fluorinated w-ZnO(10$\bar{1}$0), 11.9 F nm⁻², surface Zn atom (bonded to 2 O and 2 F, and to O of the adsorbate; 1.0 Å below the adsorbate-free surface's top heavy atom) beside intact adsorbed RuO4, coverage = 0.75/nm2 by r2SCAN ΔSCF on r2SCAN+rVV10 geometries (remark: its lab check passed, but had no case like this; the surface is metastable, as it has a lower form) => binding energy offset of the zinc 2p3/2 photoemission peak from the substrate's own peak 0.14 eV, initial-state contribution to the Zn 2p3/2 core-level shift relative to the substrate peak -0.20 eV, final-state contribution to the Zn 2p3/2 core-level shift relative to the substrate peak 0.34 eV